First-principles data

compound; symmetry; method; excess of the least direct gap over the band gap by HSE06 with spin-orbit coupling [eV]; narrowing of HSE06's band gap by spin-orbit coupling [eV]
Tl2Hg3Te4; C2/c; HSE06 with spin-orbit coupling; 0.00; 0.18
trigonal Rb2SnAs2Se6; P-3; HSE06 with spin-orbit coupling; 0.21; 0.01
cubic AgAl5S8; F-43m; HSE06 with spin-orbit coupling; 0.01; 0.01
triclinic Ba4Sr2Y3Sb3O18; P1; HSE06 with spin-orbit coupling; 0.00; 0.00